Computed values

| crystal | space group | case | functional | remark | result |
|---|---|---|---|---|---|
| ordered Zn0.5Hg0.5Te | R3m | -1% biaxial strain parallel to (0001) | Stillinger-Weber (force field) | - | E_strain 1.650 meV atom⁻¹; mean biaxial stress (tension positive) -0.848 GPa |
| O5STi | Pnma | +1.6% biaxial strain parallel to (001), zero out-of-plane strain | GGA-PBEsol | - | E_strain 4.699 meV atom⁻¹; mean biaxial stress (tension positive) 3.881 GPa |
| intermetallic Fe4CoNi3 | I4/mmm | uniaxial [001] strain of -1.5% | MEAM (force field) | - | E_strain 1.516 meV atom⁻¹; longitudinal stress in uniaxial tension (+) or compression (−) -2.725 GPa |
| ordered AlP0.2As0.8 | R3m | +1% biaxial strain parallel to (0001) | GFN1-xTB (tight binding) | - | E_strain 1.791 meV atom⁻¹; mean biaxial stress (tension positive) 1.301 GPa |
| zirconium tungsten carbide Zr4WC5 | R-3m | -1% biaxial strain parallel to (0001) | PET-OMAD-S (machine-learned potential) | - | E_strain 3.680 meV atom⁻¹; mean biaxial stress (tension positive) -4.937 GPa |
| 19H-CSi | P3m1 | +2% biaxial strain parallel to (10-10), zero out-of-plane strain | non-SCC DFTB (tight binding) | - | E_strain 11.91 meV atom⁻¹; mean biaxial stress (tension positive) 8.117 GPa |
| CuAu-ordered GaP0.5As0.5 | - | +1% biaxial strain parallel to (001), zero out-of-plane strain | GFN1-xTB (tight binding) | - | E_strain 1.996 meV atom⁻¹; mean biaxial stress (tension positive) 1.348 GPa |
| Cd3Zn2S5 | R3m | +2% uniaxial strain along [11-20], other dimensions held | PET-OMat-S (machine-learned potential) | - | E_strain 2.558 meV atom⁻¹; longitudinal stress in uniaxial tension (+) or compression (−) 1.700 GPa |
| BN | P63/mmc | +1% biaxial strain in the (0001) plane | GFN1-xTB (tight binding) | - | E_strain 6.038 meV atom⁻¹; mean biaxial stress (tension positive) 10.28 GPa |
| HfSnO4 | P2/c | -3.6% biaxial strain in the (010) plane | SevenNet-l3i5 (machine-learned potential) | - | E_strain 20.25 meV atom⁻¹; mean biaxial stress (tension positive) -6.412 GPa |
| intermetallic V12AlSn3 | Pmmm | +2.25% biaxial strain parallel to (100) | r²SCAN | doubtful | E_strain 8.619 meV atom⁻¹ |
| intermetallic Ru2RhPt | P3m1 | uniaxial [1-100] strain of -3.6% | GGA-PBEsol | - | E_strain 26.25 meV atom⁻¹; longitudinal stress in uniaxial tension (+) or compression (−) -17.36 GPa |
| Al5NP4 | Imm2 | uniaxial [010] strain of -1.6% | GFN1-xTB (tight binding) | - | E_strain 1.699 meV atom⁻¹; longitudinal stress in uniaxial tension (+) or compression (−) -1.745 GPa |
| sodium potassium nickel fluoride NaKNiF4 | I4mm | +2.4% biaxial strain parallel to (001) | MACE-MPA-0 (machine-learned potential) | - | E_strain 4.236 meV atom⁻¹; mean biaxial stress (tension positive) 1.821 GPa |
| scandium aluminum nitride Sc5AlN6 | C2/m | +1.6% biaxial strain parallel to (001) | PET-OMAD-S (machine-learned potential) | - | E_strain 6.991 meV atom⁻¹; mean biaxial stress (tension positive) 6.316 GPa |
| HfO4Si | P-6m2 | -1% biaxial strain parallel to (10-10) | r²SCAN+D3(BJ)-ATM | - | E_strain 1.627 meV atom⁻¹; mean biaxial stress (tension positive) -1.129 GPa |
| intermetallic TiFe | Pm-3m | +1.2% biaxial strain parallel to (001) | EAM (force field) | - | E_strain 1.597 meV atom⁻¹; mean biaxial stress (tension positive) 1.540 GPa |
| low quartz (O2Si) | - | -2% biaxial strain parallel to (0001) | PET-MAD-S 1.6 (machine-learned potential) | - | E_strain 2.909 meV atom⁻¹; mean biaxial stress (tension positive) -1.891 GPa |
| TaZn2 | Fd-3m | +0.5% uniaxial strain along [111] | PET-OMat-S (machine-learned potential) | - | E_strain 0.260 meV atom⁻¹; longitudinal stress in uniaxial tension (+) or compression (−) 1.082 GPa |
| alpha-GaN | - | +2.4% biaxial strain parallel to (11-20) | WC | doubtful: it includes the strain energy of another functional's geometry | E_strain 29.92 meV atom⁻¹ |
| rhenium ruthenium platinum silicide Re2RuPtSi2 | Pmn21 | +0.8% biaxial strain parallel to (010) | MACE-MPA-0 (machine-learned potential) | - | E_strain 1.043 meV atom⁻¹; mean biaxial stress (tension positive) 1.456 GPa |
| barium lead tin fluoride BaPbSn2F8 | - | 2D sheet, +3% in-plane biaxial strain | PET-MAD-S 1.6+D3(BJ) (machine-learned potential) | - | E_strain 9.578 meV atom⁻¹; mean normal membrane stress (tension positive) 1.756 N/m |
| O8SiSnZn4 | I-4 | -1.5% biaxial strain parallel to (110), zero out-of-plane strain | PET-OMat-S (machine-learned potential) | - | E_strain 4.722 meV atom⁻¹; mean biaxial stress (tension positive) -3.936 GPa |
| ordered Sb2Se0.5Te2.5 | - | 2D sheet, +0.5% in-plane biaxial strain | GGA-PBE | - | E_strain 0.332 meV atom⁻¹; mean normal membrane stress (tension positive) 0.368 N/m |